| Crystal | Space group | Method | Result |
|---|---|---|---|
| B6SbP5 | P31m | PBEsol | harmonic mean of the directional hole effective masses 0.392 m_e; shear modulus (VRH average) 145.8 GPa; isotropic Young's modulus in the Voigt–Reuss–Hill (VRH) scheme 334.0 GPa; highest Γ-point phonon frequency of the simulation cell 827.5 cm-1; alloy formation enthalpy from the P63mc parent compounds BP and BSb 43.64 meV/atom; ν_H 0.145 |
| barium aluminum silicide (Ba₂Al₃Si) | #187 | r2SCAN | density ρ 3.571 g/cm3; mean nearest-neighbour distance 2.929 angstrom; a 4.442 angstrom; c-axis lattice parameter 10.44 angstrom; average Al-site bond length (3 nearest neighbors) 2.564 angstrom |
| BaAuSeF | P4/nmm | HSE06 | computed band gap 1.34 eV |
| AgHg₂InSe₃S | #8 | MACE-MPA-0+D3(BJ) (machine-learned potential) | K_0 36 GPa |